Simulation summary

PrNi$_3$In$_6$ in Pmmn by r²SCAN => volume per atom 20 Å³/atom
1T-HfSe$_2$ by r²SCAN+rVV10 => m$_e$* (∥ ab) 0.38 m_e, electron m* (∥ c) 1.8 m_e